Calculated properties

## Zn3WZr4 (P4/mmm), Al dopant on a Zn site (Al_Zn) (next to 1 W, 5 Zn and 8 Zr), 1 in 12
optPBE-vdW results
density of electronic states g(E) within roughly 0.4 eV on either side of the Fermi level: 0.696 states/eV per atom

## Cu4Nb5Si4 (I4/m), Au dopant on a Cu site (Au_Cu), 25% Au
BEEF-vdW results
density of electronic states g(E) within roughly 0.4 eV on either side of the Fermi level: 0.358 states/eV per atom